rhombohedral Hf1 La1 N4 Sc2 in R-3m | a learned potential, on a structure that the potential relaxed and DFT didn't | volume after relaxation with a machine-learning interatomic potential instead of DFT: 12.81 A^3/atom | E_f (MLIP energy and geometry, not DFT-relaxed): -1.853 eV/atom | machine-learned force field energy above the hull of competing phases (MLFF-optimised geometry, not optimised by DFT): 95 meV/atom
tetragonal Be1 O6 Sb2 in P42/mnm, (103) surface | r²SCAN | surface energy: 1.04 J m-2
Bi31MoAs16S32 in Pm | r²SCAN+rVV10 | max. atomic moment: 1.96 μB | saturation magnetisation μ_0M_s: 0.00 T | magnetic energy difference ΔE = E_other − EFM (lowest-energy other order): -2 meV per magnetic atom
hexagonal Ru3 V1 in P63/mmc | r²SCAN | crystal density: 10.94 g cm⁻³ | formation energy with respect to competing phases: 71 meV/atom | atomization energy per atom: 6.01 eV/atom | DOS(EF): 1.25 per eV per atom
monoclinic Ge2 Mo1 O6 in C2/m, (20-1) surface | r²SCAN+rVV10 | surface energy: 1.37 J m-2
orthorhombic Sb2 Se5 Te1 in Cmcm | r²SCAN+rVV10 | atomic volume: 31.7 A^3/atom
orthorhombic Bi1 In15 Mo8 O48 in Cmm2 | HSE | magnetization M: 0.00 Bohr magnetons per atom
tetragonal Ba3 La2 O13 Sc5 in P4/mmm | r²SCAN | atomic volume: 14.8 A^3/atom
Li3Ir3In2 in P-4m2, (112) surface | r²SCAN+rVV10 | surface energy: 1.52 J m-2
trigonal Au2 C1 Ta2 in P-3m1 | r²SCAN | formation energy: -0.40 eV/atom
CdAl2SnAs4 in I-4 | r²SCAN+rVV10 | magnetization M: 0.00 Bohr magnetons per atom
orthorhombic As1 Si3 Ti2 in Cmcm | r²SCAN | magnetization M: 0.00 Bohr magnetons per atom